- rutile-phase GeO2 (space group P42/mnm) with 1.04% of the O atoms replaced by F (7.5×10²⁰ cm⁻³), periodic array of neutral dopants, at the undoped r2SCAN lattice, no spin-orbit coupling: DFT (r2SCAN) (remark: not checked against measurements) free electrons per dopant 1
- SiH3N(CH3)2* → N(CH3)2* + SiH3* on Ta-precovered, Si-terminated TaSi2(10-12) (17.7 Ta/nm²), 1.53 nm² cell: r²SCAN+rVV10//rev-vdW-DF2 (remark: the same calculation in rev-vdW-DF2 missed its lab check on clean surfaces' barriers; the layer has a lower arrangement that the search missed; the clean surface's value is doubtful; further bonds break past the saddle) difference in gas-referenced transition-state energy between the covered and clean surfaces (covered − clean) -2.35 eV